Ga3BP4 in Amm2 by r²SCAN → direction-averaged hole mass mh (harmonic mean) 0.314 m0, GH 50.17 GPa, Hill Young's modulus EH 127.1 GPa, mixing energy relative to GaP and BP in the P42/mnm structure 156.9 meV/atom, polycrystalline Poisson's ratio ν (Hill average) 0.267, calculated Vickers hardness (empirical relation) 7.576 GPa
HfSnO4 in Pnc2 by TPSS (remark: doubtful) → direction-averaged hole mass mh (harmonic mean) 2.259 m0
AuAgB2O4 in #5 by N12 → direction-averaged hole mass mh (harmonic mean) 1.915 m0
ZrSnBr6 in #12 by HSE06+D3 (remark: doubtful) → direction-averaged hole mass mh (harmonic mean) 0.417 m0
NbTaCs6Po8 in #215 by r²SCAN → direction-averaged hole mass mh (harmonic mean) 0.961 m0, mixing energy relative to Cs3TaPo4 and Cs3NbPo4 in the I-43m structure 0.005 meV/atom
ordered Sn0.25Si0.75O2 in #115 by PBEsol+D3(BJ) (remark: doubtful) → direction-averaged hole mass mh (harmonic mean) 2.075 m0
Ga3In2P4As in #8 by LDA → direction-averaged hole mass mh (harmonic mean) 0.121 m0
HfGeSi2O8 in Cmm2 by TM → direction-averaged hole mass mh (harmonic mean) 1.688 m0
Cd3ZnGe4N8 in #1 by vdW-DF-C09 → direction-averaged hole mass mh (harmonic mean) 1.248 m0
AuCs5P2 in #166 by mBJ → direction-averaged hole mass mh (harmonic mean) 0.935 m0
Cd3Mg2SSe4 in #160 by TASK → direction-averaged hole mass mh (harmonic mean) 0.525 m0
ordered BaTe0.75Se0.25 in #229 by MS-PBEl → direction-averaged hole mass mh (harmonic mean) 0.314 m0
HgCd2MgTe4 in #82 by PBEsol → direction-averaged hole mass mh (harmonic mean) 0.164 m0, GH 13.28 GPa, Hill Young's modulus EH 35.87 GPa, elastic stiffness coefficient c11 50.84 GPa, elastic stiffness coefficient c12 34.94 GPa, elastic stiffness coefficient c13 34.74 GPa
ordered ZrS1.5Se0.5 in #31 by mBEEF → direction-averaged hole mass mh (harmonic mean) 0.393 m0
SnGeZrF8 in #8 by rev-vdW-DF2 → direction-averaged hole mass mh (harmonic mean) 1.383 m0, mixing energy relative to Ge2ZrF8 and Sn2ZrF8 in the C2/m structure -3.030 meV/atom
In3AlLa4Se8 in #8 by r²SCAN → direction-averaged hole mass mh (harmonic mean) 0.358 m0, mixing energy relative to LaInSe2 and LaAlSe2 in the Pmc21 structure 2.296 meV/atom
BiGaCsH in #156 by MGGAC → direction-averaged hole mass mh (harmonic mean) 0.105 m0
MgCdZn3Te5 in Cm by r²SCAN → direction-averaged hole mass mh (harmonic mean) 0.270 m0
Lu2Ge2O7 in C2/m by rSCAN → direction-averaged hole mass mh (harmonic mean) 2.735 m0
CuCsSe in #63 by r2SCAN+rVV10+SOC (remark: doubtful) → direction-averaged hole mass mh (harmonic mean) 0.659 m0
Pb3Mg2S4Se in #166 by optPBE-vdW → direction-averaged hole mass mh (harmonic mean) 0.295 m0
IrCs3H6 in #225 by TM (remark: doubtful) → direction-averaged hole mass mh (harmonic mean) 9.030 m0
V2Zn2MgO8 in #12 by PBEsol → direction-averaged hole mass mh (harmonic mean) 1.439 m0, GH 53.87 GPa, Hill Young's modulus EH 141.6 GPa, frequency of the highest optical mode at Γ in the computed cell 849.1 1/cm, mixing energy relative to Mg3V2O8 and Zn3V2O8 in the R-3m structure -2.023 meV/atom, polycrystalline Poisson's ratio ν (Hill average) 0.315
MnTlAsI6 in #149 by r²SCAN → direction-averaged hole mass mh (harmonic mean) 0.698 m0, maximum spin magnetic moment on a single atom 4.418 μ_B
SiGe3C4 in Amm2 by GFN1-xTB (tight binding) → direction-averaged hole mass mh (harmonic mean) 0.712 m0, GH 94.40 GPa, Hill Young's modulus EH 237.5 GPa, mixing energy relative to SiC and GeC in the P42/mnm structure -55.81 meV/atom, polycrystalline Poisson's ratio ν (Hill average) 0.258, calculated Vickers hardness (empirical relation) 14.25 GPa
Au4K4Se7S in #44 by PBEsol → direction-averaged hole mass mh (harmonic mean) 1.637 m0, mixing energy relative to KAuSe2 and KAuS2 in the P4/mbm structure 1.901 meV/atom
Pb3SnBa2Te6 in #8 by BLYP → direction-averaged hole mass mh (harmonic mean) 0.287 m0
AgLaOSe in #129 by LDA → direction-averaged hole mass mh (harmonic mean) 0.440 m0
ordered Si0.5Ge0.5S2 in #4 by r²SCAN → direction-averaged hole mass mh (harmonic mean) 1.553 m0
ordered In0.8Ga0.2P in #82 by r2SCAN+D3(BJ)-ATM → direction-averaged hole mass mh (harmonic mean) 0.182 m0
GaRbF3 in #2 by SCAN+rVV10 (remark: doubtful) → direction-averaged hole mass mh (harmonic mean) 5.148 m0
ordered WSe1.5Te0.5 in #10, ultrathin sheet, layer number N = 1 by r2SCAN+D3(BJ)-ATM → direction-averaged hole mass mh (harmonic mean) 0.440 m0